Calculated properties

4H-carborundum (space group #186), point defect W_{i}, 4H polytype, charge +1, spin 1/2, about C3v symmetry, nucleus: Si with 4 C at 1.77 to 2.05 Å and 1 W at 2.21 Å, 2.21 Å from the atom with the most spin, mean of 3 alike | DD-PBE0 on HSE06 geometries | integrated spin magnetization in the atom's Voronoi volume: 0.021 electrons
elemental silicon, Sb_{Si}-Si_{i} complex, charge 0, spin 1/2, about Cs symmetry, nucleus: Si with 3 Si at 2.30 to 2.34 Å and 1 Sb at 2.45 Å, part of the defect, 2.45 Å from the atom with the most spin | PBEsol on HSE06 geometries | integrated spin magnetization in the atom's Voronoi volume: 0.011 electrons
monoclinic hafnium dioxide, C_{O}-C_{O} complex, charge -1, spin 1/2, on the O site with 4 Hf at a mean 2.20 Å and the O site with 3 Hf at a mean 2.08 Å, about C1 symmetry, nucleus: Hf with 6 O at 2.07 to 2.27 Å and 1 C at 2.35 Å, 3.7 Å from the atom with the most spin | hybrid DFT (HSE06) | integrated spin magnetization in the atom's Voronoi volume: 0.051 electrons | local s-channel spin population (PAW-sphere projection): 0.001 electrons | local p-channel spin population (PAW-sphere projection): 0.002 electrons | d contribution to the site's PAW-sphere spin magnetisation: 0.041 electrons